DFT-PBEsol gives Ge5 Se2 Sn2 Te5 (Cm) a calculated largest eigenvalue gap in the neighborhood of the Fermi level of 0.209 eV and a calculated ε(lowest unoccupied) − ε(highest occupied) of 0.209 eV.
DFT (LDA) gives Cd2 In3 P3 Se3 Zn1 (Cm) a calculated band gap Eg of 0.45 eV.
DFT-r2SCAN predicts that the (010) surface of CsRbPdSe2 (Imm2) (7.6 Å film) has an EA of 2.61 eV.
DFT-PBEsol gives Cd1 Li2 Se1 Si1 Te3 (Cm) a Voigt–Reuss–Hill shear modulus of 11.65 GPa, an E_VRH of 31.07 GPa, a frequency of the highest optical mode at Γ in the computed cell of 400.1 1/cm, a mixing energy relative to Li2CdSiSe4 and Li2CdSiTe4 in the I-42m structure of 3.473 meV per atom, a Hill-averaged Poisson ratio of 0.334 and a polycrystalline longitudinal sound velocity of 3.193 km s⁻¹.